DFT results

PBEsol gives a neutral germanium monovacancy in tetragonal SnLa6Ge [#123] (32-atom cell, from the pure elements) a formation energy of 3.25 eV.
PBEsol predicts that a neutral zinc-on-lanthanum antisite (site 1 of 2) in orthorhombic AlZnLa [#44] (24-atom cell) (remark: doubtful: the average over energy may be far from the value at the Fermi level itself, and can even change the other way) has a density of states within about 0.4 eV of the Fermi level of 0.555 states/eV per atom.
PBEsol gives BaCaPtAl [R3m] an elastic constant C33 of 22.55 GPa, an elastic constant C44 of 4.97 GPa and a Poisson's ratio (Hill average) of 0.386.
HSE06 predicts that a (100)-oriented surface of tetragonal Al4Ni3Pt [#139] (8.2 Å film) has a work function of 4.82 eV.
HSE06 predicts that a neutral gallium monovacancy in hexagonal GaZnMn4C2 [#187] (32-atom cell, from the pure elements) (remark: doubtful: it includes the strain energy of another functional's geometry) has a formation energy of 1.66 eV.
PBEsol gives a (001)-oriented surface of orthorhombic RuV2 [#63] (10.5 Å film) a work function of 4.78 eV.
PBEsol gives tetragonal GaZn3Ba [#107] a density of states within about 0.4 eV of the Fermi level of 0.565 states/eV per atom.
r²SCAN gives a (010)-oriented surface of orthorhombic NiCo4Ru [#38] (3.8 Å film) a density of states within about 0.2 eV of the Fermi level of 0.849 states/eV per atom, a spin polarisation near the Fermi level of -60.86 % and a largest spin moment on one atom of 2.215 μB.